Formula & System & Theory & Remark & Bond length d(O-O) [Å] & O–Ga bond length to the surface [Å] & Accepted H-bond length (H···acceptor, O donor) [Å] & Height z (z = 0 at the top heavy atom of the adsorbate-free surface) [Å] \\
\hline
bare (010)-oriented β-Ga2O3 surface & O atom (in O2; bonded to O, and to Ga of the surface; accepting an H bond from O; one of 2 alike) of reacted H2O2 (split into O2 (on Ga) and 2 × H (on O)), coverage 0.73 per nm² & r2SCAN+rVV10 & the surface is metastable, as it has a lower form; other products may be lower & 1.49 & 1.87 & 1.86 & 1.3 \\